First-principles data

## non-crystalline InGaZnO4 formed by cooling at 270 kelvin per picosecond, Zn atom (bonded to 4 O at 1.91 to 2.08 Å), quenched structure 6, no defects
HSE06 on r2SCAN geometries results
remark: such values missed their lab check; a learned potential made the glass; the sign means little, as η is near 1
quadrupole coupling C_Q of ⁶⁷Zn: -19.5 MHz